DFT results

- cubic Ti3Zn3N (titanium zinc nitride) in Fd-3m, no. 227, Co_Zn defect (6-fold site), 1 in 12: DFT (r2SCAN) lattice constant a 11.35 Å, mean distance from the doped site to its 6 nearest neighbours 2.422 Å, change in volume per atom -1.239 %
- Cs3YF6 in P-1, Se substituting for F (site 1 of 3), 1 in 18: DFT-PBEsol lattice constant a 7.193 Å, lattice constant b 6.779 Å, lattice constant c 7.241 Å, mean distance from the doped site to its nearest neighbour 2.905 Å, change in volume per atom 5.048 %
- titanite-type CaGe2O5 in C2/c, no. 15, P_Ge defect (6-fold site), 1 in 8: DFT (r2SCAN) lattice constant a 6.522 Å, lattice constant b 8.792 Å, lattice constant c 6.887 Å, mean distance from the doped site to its 6 nearest neighbours 1.754 Å, change in volume per atom -0.692 %
- trigonal Al2BPAs2 in P3m1, no. 156: DFT-PBEsol lattice constant a 3.737 Å, lattice constant c 9.401 Å, density 3.587 g/cm³, mean distance to the nearest neighbour 2.246 Å, shortest distance between two atoms 2.068 Å
- trigonal ZrSiC2 in P3m1, no. 156: DFT (r2SCAN) lattice constant a 3.379 Å, lattice constant c 5.404 Å
- hexagonal gallium telluride, P_Ga defect, 6.25% P: r²SCAN+D3(BJ) lattice constant a 4.060 Å, lattice constant c 17.07 Å, mean distance from the doped site to its 4 nearest neighbours 2.750 Å, change in volume per atom 0.220 %
- orthorhombic ordered NiGe0.5Si0.5 in Pmc2_1, no. 26: DFT (r2SCAN) lattice constant a 3.377 Å, lattice constant b 5.707 Å, lattice constant c 5.229 Å, density 7.188 g/cm³, mean distance to the nearest neighbour 2.292 Å, shortest distance between two atoms 2.268 Å
- cubic CoAsTe in P2_13, no. 198: hybrid DFT (HSE06) lattice constant a 5.965 Å, density 8.184 g/cm³, mean distance to the nearest neighbour 2.456 Å, shortest distance between two atoms 2.419 Å
- tetragonal MgIrGe (magnesium iridium germanide) in P4/nmm, no. 129, Mn_Ir defect, 1 in 8: DFT (r2SCAN) lattice constant a 4.064 Å, lattice constant c 6.206 Å, mean distance from the doped site to its 12 nearest neighbours 2.741 Å, change in volume per atom -0.301 %
- triclinic ZrBr2I2 in P-1, no. 2: r²SCAN+D3(BJ) lattice constant a 7.026 Å, lattice constant b 7.120 Å, lattice constant c 7.936 Å
- tetragonal FePtCu2 intermetallic in I-4m2, no. 119, Zn_Pt defect, 1 in 8: DFT (r2SCAN) lattice constant a 3.720 Å, lattice constant c 7.346 Å, mean distance from the doped site to its 12 nearest neighbours 2.592 Å, change in volume per atom -0.630 %
- stannite-type Cu2ZnGeTe4, Re_Zn defect, 1 in 4: DFT (r2SCAN) lattice constant a 6.037 Å, lattice constant c 12.01 Å, mean distance from the doped site to its 4 nearest neighbours 2.544 Å, change in volume per atom 0.547 %